DFT results

Within r²SCAN, ordered Hf₀.₂₅Zr₀.₇₅P (#221) is found to have a formation energy from the elements of -1.48 eV per atom.
Within r²SCAN, PtAuAl2 (Fm-3m) (on the lattice of PtPdAl2) is found to have an average nearest-neighbor distance of 2.648 Å and a ⟨d⟩ from the Au site to its 8 NNs of 2.648 Å.
Within r²SCAN, RbTaSCl₄ (#5) is found to have a calculated energy gap of 2.86 eV.
Within GGA-PBEsol, ZrCu₄ZnAl₂ (#123) is found to have an elastic constant C33 of 178.0 GPa, an elastic constant C44 of 77.79 GPa, a polycrystalline Poisson's ratio ν (Hill average) of 0.302, a longitudinal sound velocity v_l (polycrystalline) of 5.537 km/s, a polycrystalline transverse sound velocity of 2.947 km/s and an elastic-constant Debye temperature T_D of 408.3 K.